Simulation summary

crystal; symmetry; theory; μ0M [T]; spin polarization at EF [%]
Fe5Si; Cmmm, no. 65; r²SCAN; 2.10; -40